C8H16Au2N8Ni (C2/m, #12) was studied in r²SCAN+rVV10, where its average Ni Bader charge equals 1.24 e, its average Au Bader charge equals 0.30 e, its average C Bader charge equals 0.59 e, its average N Bader charge equals -1.26 e and its average H Bader charge equals 0.22 e.

Within r2SCAN, Ba3CoON2 (P4/mmm, #123) is found to have a total magnetic moment per atom of 0.00 μ_B/atom.